[r2SCAN+rVV10 with HSE06 band edges] Ti₃C₂Cl₂–monolayer SnS interface (remark: this method failed a lab check: a barrier's change between two contacts, against spectra): Ec − EF at the interface = 1.565 eV, EF − Ev at the interface = 0.572 eV
[r2SCAN+rVV10 with HSE06 band edges] hexagonal Ni₃N (10-11)/hexagonal MoSe₂ (0001) (remark: this method failed a lab check: a barrier's change between two metals on one substrate): Ec − EF at the interface = 0.53 eV, EF − Ev at the interface = 0.88 eV
[r2SCAN+rVV10 with HSE06 band edges] hexagonal Cr₂AlC (0001)/orthorhombic InGaN₂ (010) [wurtzite (10-10)] (remark: this method failed a lab check: a barrier's change between two metals on one substrate): Ec − EF at the interface = -0.17 eV, EF − Ev at the interface = 1.76 eV
[r2SCAN+rVV10 with HSE06 band edges] rock-salt HoAs (100)/rhombohedral MgB₉N (0001) (remark: this method failed a lab check: a barrier's change between two metals on one substrate; 4f levels left out): Ec − EF at the interface = 1.20 eV, EF − Ev at the interface = 1.16 eV
[r2SCAN+rVV10 with HSE06 band edges] PtTe₂–monolayer GaSe interface (remark: this method failed a lab check: a barrier's change between two contacts, against spectra): Ec − EF at the interface = 0.998 eV, EF − Ev at the interface = 1.99 eV
[r2SCAN with HSE06 band edges] Tl on CdSe(10-10) (remark: this method failed a lab check: a barrier's change between two contacts on one III–V crystal; this method failed a lab check: a barrier's change between two nitrides or other such compounds on Si or Ge): Ec − EF at the interface = 0.12 eV, EF − Ev at the interface = 1.29 eV
[r2SCAN+rVV10 with HSE06 band edges] cubic ZrN (100)/rhombohedral NaLuS₂ (0001) (remark: this method failed a lab check: a barrier's change between two metals on one substrate): Ec − EF at the interface = 0.55 eV, EF − Ev at the interface = 2.70 eV
[r2SCAN+rVV10 with HSE06 band edges] orthorhombic CuTe (001)/tetragonal ZnGeAs₂ (110) (remark: this method failed a lab check: a barrier's change between two metals on one substrate): Ec − EF at the interface = 0.94 eV, EF − Ev at the interface = 0.08 eV
[r2SCAN+rVV10 with HSE06 band edges] fcc Cu (110)/cubic HfO₂ (110) (remark: this method failed a lab check: a barrier's change between two metals on one substrate): Ec − EF at the interface = 1.71 eV, EF − Ev at the interface = 3.72 eV
[r2SCAN with HSE06 band edges] PtSn in contact with AlAs (001) (remark: this method failed its lab check): Ec − EF at the interface = 0.97 eV, EF − Ev at the interface = 1.02 eV
[r2SCAN with HSE06 band edges] Fe₂B in contact with α-Ga₂O₃ (0001) (remark: this method failed its lab check): Ec − EF at the interface = 0.38 eV, EF − Ev at the interface = 4.24 eV
[r2SCAN+rVV10 with HSE06 band edges] cubic Ir (111)/tetragonal ZrO₂ (101) (remark: this method failed a lab check: a barrier's change between two metals on one substrate): Ec − EF at the interface = 2.47 eV, EF − Ev at the interface = 3.23 eV
[r2SCAN with HSE06 band edges] YSi in contact with Si (001), with Sn segregated at the interface (remark: this method failed its lab check): Ec − EF at the interface = 0.32 eV, EF − Ev at the interface = 0.80 eV
[r2SCAN+rVV10 with HSE06 band edges] hexagonal NbN (10-11)/orthorhombic Sr₂Sn (001) (remark: this method failed a lab check: a barrier's change between two metals on one substrate): Ec − EF at the interface = 0.57 eV, EF − Ev at the interface = -0.04 eV
[hybrid DFT (HSE06)] PtSi/Si interface with PtSi(001) ∥ Si(001) (remark: an idealized interface; the same calculation in r2SCAN failed its lab check): ΦBn = 1.00 eV, Schottky barrier height for holes = 0.15 eV
[r2SCAN+rVV10 with HSE06 band edges] Fm-3m HoAs(100) on Fddd RuGa2(010) (remark: this method failed a lab check: a barrier's change between two metals on one substrate; 4f levels left out): Ec − EF at the interface = 0.76 eV, EF − Ev at the interface = -0.17 eV
[r2SCAN+rVV10 with HSE06 band edges] CrB-type NiB (010)/cubic CdS (100) (remark: this method failed a lab check: a barrier's change between two metals on one substrate): Ec − EF at the interface = 0.53 eV, EF − Ev at the interface = 1.58 eV
[r2SCAN with HSE06 band edges] HfMo₂ in contact with AlGaSb₂ (110) (remark: this method failed its lab check): Ec − EF at the interface = 0.19 eV, EF − Ev at the interface = 0.65 eV
[r2SCAN with HSE06 band edges] ZrNi on c-BN(110) (remark: this method failed its lab check): Ec − EF at the interface = 3.08 eV, EF − Ev at the interface = 2.70 eV
[r2SCAN with HSE06 band edges] Er5Ga3 on InAlP2(001) (remark: this method failed its lab check; 4f levels left out): Ec − EF at the interface = 0.67 eV, EF − Ev at the interface = 1.56 eV
[r2SCAN+rVV10 with HSE06 band edges] TaN (11-20) (P-6m2)/monoclinic Nb₂O₅ (100) (remark: this method failed a lab check: a barrier's change between two metals on one substrate): Ec − EF at the interface = 0.28 eV, EF − Ev at the interface = 3.83 eV
[r2SCAN with HSE06 band edges] VB₂ in contact with GaN (000-1) (remark: this method failed its lab check): Ec − EF at the interface = 0.77 eV, EF − Ev at the interface = 2.39 eV
[r2SCAN+rVV10 with HSE06 band edges] monolayer phosphorene on Rh(110) (remark: the sheet didn't stay whole; this method failed a lab check: a barrier's change between two contacts, against spectra): Ec − EF at the interface = 0.645 eV, EF − Ev at the interface = 0.872 eV